Computed values

tetragonal Bi4Rh (space group P4/nbm, No. 125) was studied in r2SCAN+rVV10, where its reflectance trough wavelength equals 520 nm and its reflectance R(λ_dip) equals 57 %.
orthorhombic AuRuScZn (space group Pmmm, No. 47) was studied in r²SCAN, where its reflectance trough wavelength equals 440 nm and its reflectance R(λ_dip) equals 51 %.
BaCuAl (space group P213) was studied in r²SCAN, where its reflectance trough wavelength equals 410 nm and its reflectance R(λ_dip) equals 42 %.
orthorhombic NiYZn (space group Pnma, No. 62) was studied in r²SCAN, where its reflectance trough wavelength equals 550 nm and its reflectance R(λ_dip) equals 56 %.
Within r²SCAN, orthorhombic In6Mg6Sr (space group Immm, No. 71) is found to have a reflectance trough wavelength of 740 nm and a reflectance R(λ_dip) of 71 %.
orthorhombic AgAuCa4N (space group Cmcm, No. 63) was studied in r²SCAN, where its reflectance trough wavelength equals 440 nm and its reflectance R(λ_dip) equals 21 %.
Within r²SCAN, BaMgAl (space group I4/mmm) is found to have a reflectance trough wavelength of 700 nm and a reflectance R(λ_dip) of 53 %.
orthorhombic BaGaZn2 (space group Amm2, No. 38) was studied in r²SCAN, where its reflectance trough wavelength equals 550 nm and its reflectance R(λ_dip) equals 50 %.
orthorhombic Ag2BaMgZn (space group Imm2, No. 44) was studied in r²SCAN, where its reflectance trough wavelength equals 430 nm and its reflectance R(λ_dip) equals 58 %.
monoclinic GeMg2Pt (space group P21/m, No. 11) was studied in r²SCAN, where its reflectance trough wavelength equals 520 nm and its reflectance R(λ_dip) equals 41 %.
tetragonal FeGeHf (space group I4/mmm, No. 139) was studied in r²SCAN, where its reflectance trough wavelength equals 420 nm and its reflectance R(λ_dip) equals 39 %.
Within r²SCAN, Mg3RhAg2In3 (space group P-62m) is found to have a reflectance trough wavelength of 520 nm and a reflectance R(λ_dip) of 60 %.
tetragonal AlGa2LaPd (space group I-4m2, No. 119) was studied in r²SCAN, where its reflectance trough wavelength equals 560 nm and its reflectance R(λ_dip) equals 49 %.
RhIrZn4Ge2 (space group P-6m2) was studied in r²SCAN, where its reflectance trough wavelength equals 620 nm and its reflectance R(λ_dip) equals 45 %.
orthorhombic RuV3 (space group Immm, No. 71) was studied in r²SCAN, where its reflectance trough wavelength equals 480 nm and its reflectance R(λ_dip) equals 57 %.
hexagonal IrLa3Mg3Pd2 (space group P-62m, No. 189) was studied in r²SCAN, where its reflectance trough wavelength equals 510 nm and its reflectance R(λ_dip) equals 40 %.
Within r2SCAN+rVV10, monoclinic Ba2Se3Y (space group C2/m, No. 12) is found to have a reflectance trough wavelength of 730 nm and a reflectance R(λ_dip) of 2 %.
cubic AgCu4La (space group F-43m, No. 216) was studied in r²SCAN, where its reflectance trough wavelength equals 460 nm and its reflectance R(λ_dip) equals 47 %.
Within r²SCAN, orthorhombic Ni3Sc2Zr (space group Cmmm, No. 65) is found to have a reflectance trough wavelength of 620 nm and a reflectance R(λ_dip) of 39 %.
Within r²SCAN, hexagonal PdSi3Y2 (space group P6/mmm, No. 191) is found to have a reflectance trough wavelength of 400 nm and a reflectance R(λ_dip) of 41 %.
trigonal BaCaCu2Si2 (space group P-3m1, No. 164) was studied in r²SCAN, where its reflectance trough wavelength equals 400 nm and its reflectance R(λ_dip) equals 20 %.
Within r²SCAN, tetragonal BiHf2Zr (space group P4/mmm, No. 123) is found to have a reflectance trough wavelength of 400 nm and a reflectance R(λ_dip) of 46 %.
orthorhombic BaCu2Ga (space group Pmmn, No. 59) was studied in r²SCAN, where its reflectance trough wavelength equals 410 nm and its reflectance R(λ_dip) equals 29 %.
monoclinic GePtSb (space group P21/c, No. 14) was studied in r²SCAN, where its reflectance trough wavelength equals 660 nm and its reflectance R(λ_dip) equals 50 %.
hexagonal Al3Pd2Sm (space group P6/mmm, No. 191) was studied in r²SCAN, where its reflectance trough wavelength equals 530 nm and its reflectance R(λ_dip) equals 35 %.
Ti2NbPd (space group P4/mmm) was studied in r²SCAN, where its reflectance trough wavelength equals 390 nm and its reflectance R(λ_dip) equals 52 %.
cubic AgGaMgPd (space group F-43m, No. 216) was studied in r²SCAN, where its reflectance trough wavelength equals 510 nm and its reflectance R(λ_dip) equals 9 %.
Within r²SCAN, tetragonal Au3Hf2Ru (space group P4mm, No. 99) is found to have a reflectance trough wavelength of 690 nm and a reflectance R(λ_dip) of 44 %.
PdCu5Si2 (space group Immm) was studied in r²SCAN, where its reflectance trough wavelength equals 510 nm and its reflectance R(λ_dip) equals 47 %.
monoclinic BaCuS3 (space group P21, No. 4) was studied in r2SCAN+rVV10, where its reflectance trough wavelength equals 650 nm and its reflectance R(λ_dip) equals 13 %.
tetragonal LaNiO3 (space group I4/mcm, No. 140) was studied in r2SCAN+U, where its reflectance trough wavelength equals 500 nm and its reflectance R(λ_dip) equals 12 %.
Within r²SCAN, Hf2Al3Ge2 (space group C2/m) is found to have a reflectance trough wavelength of 490 nm and a reflectance R(λ_dip) of 54 %.